DFT results

Os3TcY2 (P6_3/mmc) / r²SCAN / net magnetization: 0.00 μB per atom
WMoC (P31m) / r²SCAN / net magnetization: 0.00 μB per atom
CaCrF6 (R-3) / r²SCAN / net magnetization: 0.25 μB per atom
Cs3AsBr3Cl3 (R3c) / r²SCAN+rVV10 / net magnetization: 0.00 μB per atom
BeB4 (Fmm2) / PBE / net magnetization: 0.00 μB per atom
ThAgTl (P63mc) / PBE / net magnetization: 0.00 μB per atom
GaCsGeTe4 (C2) / r²SCAN+rVV10 / net magnetization: 0.00 μB per atom
Al4MgY (P6_3mc) / r²SCAN / net magnetization: 0.00 μB per atom
Cr4BiAgO14 (I4) / PBE / net magnetization: 0.00 μB per atom
Na3B4N5 (P-6) / r²SCAN / net magnetization: 0.00 μB per atom
Sr3CTe (Pm-3m) / r²SCAN+rVV10 / net magnetization: 0.00 μB per atom
Au5S2Br (Imma) / r²SCAN+rVV10 / net magnetization: 0.00 μB per atom
Si2IBr4 (P-1) / r²SCAN+D3 / net magnetization: 0.00 μB per atom
Pt2Ta (Cmcm) / PBE / net magnetization: 0.00 μB per atom
ScZnGa (P63mc) / r²SCAN / net magnetization: 0.00 μB per atom
FePtF6 (P-1) / r²SCAN / net magnetization: 0.50 μB per atom
CdNa2O2 (Ibam) / PBE / net magnetization: 0.00 μB per atom
Co4NiRh (Amm2) / r²SCAN / net magnetization: 1.48 μB per atom
IrTi (P4/mmm) / PBE / net magnetization: 0.00 μB per atom
Sn2Cs3I3Cl4 (I4/mmm) / HSE06 / net magnetization: 0.00 μB per atom
MnMgB2O5 (P-1) / r²SCAN+U / net magnetization: 0.00 μB per atom
CaTiN2 (P21/c) / PBE / net magnetization: 0.00 μB per atom
KCuCd3S4 (Cm) / r²SCAN / net magnetization: 0.00 μB per atom
Bi2Ba3Li4As2 (Immm) / r²SCAN+rVV10 / net magnetization: 0.00 μB per atom
HgPd5P (P4/mmm) / r²SCAN / net magnetization: 0.00 μB per atom
NaCuFe2O4 (Pc) / r²SCAN / net magnetization: 0.00 μB per atom
Mg2Cr3MoO8 (R-3m) / r²SCAN / net magnetization: 0.43 μB per atom
Gd2Cu2As3O (P4/nmm) / r²SCAN+rVV10 / net magnetization: 0.00 μB per atom
Cd2CsPCl2 (P-4m2) / r²SCAN / net magnetization: 0.00 μB per atom
barium nickel tantalate (Ba3NiTa2O9) (P-3m1) / r²SCAN / net magnetization: 0.00 μB per atom
BeFe4B (P4/mcc) / r²SCAN / net magnetization: 1.61 μB per atom
Ni12Ca2As7 (P-6) / r²SCAN / net magnetization: 0.00 μB per atom